With HSE06+D3(BJ), we obtain for InPS (C2/m) a calculated band-gap energy of 1.63 eV.
With HSE12, we obtain for ordered Hg0.75Zn0.25Te (R3m) a calculated band-gap energy of 0.61 eV.
With hybrid DFT (HSE06), we obtain for ordered Hf0.5Ti0.5O2 (P-42_1m) ((001) plane strained biaxially by +1%, remaining dimensions unchanged) a calculated band-gap energy of 3.83 eV. In experiments on Hf0.5Ti0.5O2 (orthorhombic, Pbcn), the optical gap is 3.42 eV (film, as deposited, indirect allowed transition, XPS Hf:Ti 0.48:0.52, optical absorption).
With DFT (LDA), we obtain for CuMgBa (P4/nmm) (biaxially strained by -2% in the (001) plane) a calculated band-gap energy of 0.00 eV.
With hybrid DFT (HSE06), we obtain for Nb6Mg3O11 (P-3m1) (biaxially strained by -1.5% in the (0001) plane) a calculated band-gap energy of 1.19 eV.
Calculations on beta-O (biaxially strained by -1% in the (0001) plane) with DFT (r2SCAN) yield a calculated band-gap energy of 2.43 eV.
With rVV10, we obtain for C14H12N2S4 (P-1) (P = 8 GPa) a calculated band-gap energy of 0.42 eV.
With DFT (LDA), we obtain for ordered Hg0.6Zn0.4Se (R3m) a calculated band-gap energy of 0.00 eV.
Calculations on TaNb3Pt8 (Immm) with vdW-DF yield a calculated band-gap energy of 0.00 eV.
With SG4, we obtain for Mo3V (Fm-3m) (P = 7.5 GPa) a calculated band-gap energy of 0.00 eV.
Calculations on TiAgCoCu (Pmmm) (on the lattice of TiRhCoCu) with DFT (PBEsol) yield a calculated band-gap energy of 0.00 eV.
Calculations on Al2Sr3O6 (I4/mmm) (biaxially strained by +2.4% in the (100) plane) with revPBE0 yield a calculated band-gap energy of 4.27 eV. Experiment gives unstrained Al2Sr3O6 (Pa-3) a band gap of 6.3 eV.